With mBJ, we obtain for Ga2Al2Te3Se3 [P1, No. 1] a calculated band gap of 1.16 eV. Calculations on InSn5 (0 1 0) [Cmmm, No. 65] (7.2 Å slab) with PBEsol yield a calculated band gap of 0.00 eV. Calculations on Pd8AgGa2 (1 1 0) [C2/m, No. 12] (7.6 Å slab) with r2SCAN yield a work function of 4.61 eV. With HSE06, we obtain for Pd9NiSn2 [P4/mmm, No. 123] (remark: not the ground state; doubtful) a density of states within about 0.4 eV of the Fermi level of 0.666 states/eV per atom. With r2SCAN, we obtain for Pd4MgAl3 [Im-3m, No. 229] a volume of 14.5 Å³ per atom. Calculations on In4N3As (11-20) [P3m1, No. 156] (7.3 Å slab) with HISS yield a calculated band gap of 0.93 eV. Calculations on MgZn3S2TeSe [Pm] with r2SCAN yield an elastic Debye temperature of 283.3 K. With r2SCAN+D3(BJ), we obtain for As_Se in Hf2PtS5Se [P3m1, No. 156] (1/4 substitution) a lattice constant a of 3.604 Å, a lattice constant c of 16.92 Å, a mean distance from the doped site to its 3 nearest neighbours of 2.677 Å and a change in volume per atom of -1.204 %.